Simulation summary

According to PBE+D3(BJ), a free-standing 2D crystal of trigonal IrAsI (P3m1, no. 156) (2-layer slab) has a calculated Eg of 0.00 eV. According to PBE, a substitutional antimony impurity at the niobium site in cubic niobium monoxide (NbO) (Pm-3m, no. 221) (16.7% Sb-doped) has an average DOS within approximately ±0.4 eV of the Fermi level of 0.381 states/eV per atom. According to PBEsol, the (001) surface of orthorhombic hafnium oxide (HfO2) (Pbca, no. 61) (15.1 Å thick) has a valence band maximum below the vacuum level of 7.21 eV. According to PBEsol, rhombohedral LiAgTa2O6 (R32, no. 155) has a ⟨ε∞⟩ of 6.266 and a long-wavelength index of refraction (isotropic average) of 2.503.